When the band of the Si-O stretch of OH bonded to Si (mixed with the bend of OH bonded to Si; motion of the slab's own bonds; 5 modes per cell) at the reacting site before the step O-H* + SiH3(NiPr2) → O-SiH3* + HNiPr2 on α-cristobalite SiO2(101) with 4.9 single silanols per nm² (1.6 nm² cell) is calculated with PBEsol (remark: not checked against measurements), the IR intensity per cell with the field normal to the surface is 300 km/mol.